At the r2SCAN+rVV10 level, 64HfO<sub>2</sub>-36SiO<sub>2</sub> glass (mol%) (remark: a learned potential made the glass; this method failed its lab check; its conductivities tend to be low) shows an Allen-Feldman thermal conductivity at 100 K of 0.344 W m-1 K-1, an Allen-Feldman thermal conductivity at 150 K of 0.466 W m-1 K-1, an Allen-Feldman thermal conductivity at 200 K of 0.557 W m-1 K-1, an Allen-Feldman thermal conductivity at 250 K of 0.624 W m-1 K-1, an Allen-Feldman thermal conductivity at 400 K of 0.741 W m-1 K-1 and an Allen-Feldman thermal conductivity at 500 K of 0.780 W m-1 K-1. According to r2SCAN+rVV10, 58.5Ta<sub>2</sub>O<sub>5</sub>-37.4ZrO<sub>2</sub>-4.1Nb<sub>2</sub>O<sub>5</sub> glass (mol%) (remark: a learned potential made the glass; this method failed its lab check; its conductivities tend to be low) has an Allen-Feldman thermal conductivity at 600 K of 0.826 W m-1 K-1.